Calculated properties

| formula | space group | case | method | remark | result |
|---|---|---|---|---|---|
| cubic niobium carbide | - | +3.6% shear strain between [110] and [001] | PET-OMat-S (machine-learned potential) | - | energy relative to the unstrained cell 5.225 meV/atom; shear stress 4.298 GPa |
| Ni₃SnN (nickel tin nitride) | Pm3̄m | - | HSE06 hybrid DFT | without LO-TO splitting | highest zone-center phonon frequency 550 cm⁻¹ |
| TiVAs (titanium vanadium arsenide) | P4/nmm | - | MACE-MPA-0 (machine-learned potential) | - | volume 15.4 Å³ per atom |
| HfMn2O6 | P-31m | - | SevenNet-0 (machine-learned potential) | not the ground state | shear modulus (Hill average) 85.95 GPa; Young's modulus (Hill average) 229.8 GPa; elastic constant C11 360.7 GPa; elastic constant C12 181.9 GPa; elastic constant C13 189.3 GPa; elastic constant C33 280.6 GPa |